DFT results

According to r2SCAN+rVV10, tetragonal HgAgTh₄ (I422, no. 97) has a bulk modulus B0 of 77 GPa.
At the r2SCAN+rVV10 level, NaLi2Ga2O3(BO3) (Cmc21) shows a crystal density of 3.69 g cm⁻³, a formation energy with respect to competing phases of 29 meV/atom and a cohesive energy of 5.11 eV atom⁻¹.
According to GGA-PBEsol, tetragonal TaCsTeO₆ (P4₁22, no. 91) has a formation enthalpy of -2.0 eV atom⁻¹.
At the r2SCAN+rVV10 level, Sc2CCl2 (R-3m) shows a net spin moment of 0.0 μB per atom.